## gaseous [Al(NMe2)3]2, name: tris(dimethylamido)aluminium dimer
r2SCAN-D4//ωB97X-D3(BJ) results
remark: not checked against measurements
adiabatic ionization energy (rearranged cation): 6.56 eV

## Si (silicon), substitutional F
r2SCAN results
closest fluorine–silicon distance, charge state 0: 1.65 Å
fluorine displacement from the lattice site in the 0 charge state: 0.91 Å
closest fluorine–silicon distance, charge state -1: 1.70 Å
fluorine displacement from the lattice site in the -1 charge state: 1.21 Å

## gas-phase reaction SeI → Se + I
ωB97M-V//PBE0-D3(BJ) results
remark: spin-orbit coupling is treated only roughly
bond dissociation enthalpy at 298 K: 177.0 kJ/mol
ΔrG (298 K, 1 bar): 149 kJ/mol
ΔrG (500 K, 1 bar): 130 kJ/mol
ΔrG (700 K, 1 bar): 110 kJ/mol

## gas-phase reaction AsCl2(NHMe) → AsCl2 + NHMe
a collision-limit estimate on r2SCAN-D4//PBE0-D3(BJ) results
remark: not checked against measurements
log10 of the upper limit to the high-pressure-limit rate constant (s⁻¹) at 200 °C: -8.7
log10 of the upper limit to the high-pressure-limit rate constant (s⁻¹) at 300 °C: -3.9
log10 of the upper limit to the high-pressure-limit rate constant (s⁻¹) at 400 °C: -0.5